MnCoNi [P3m1] by PBEsol (remark: doubtful) -> V/N 10 Å3/atom
Ge2Ga2Te5 [P-3m1], -2.4% biaxial strain in the (0001) plane by rVV10 -> V/N 28 Å3/atom
ordered Si0.5Ge0.25Sn0.25 [P3m1], +1.6% uniaxial strain along [11-20], other dimensions held by PET-MAD-S 1.6 (machine-learned potential) -> strain energy 2.084 meV per atom, applied uniaxial stress (σ > 0 for tension) 1.756 GPa
ZrTa2TiSi4 [Pmmm], at 6 GPa by PBE -> N(E) within ~0.2 eV of E_F 0.484 states/eV per atom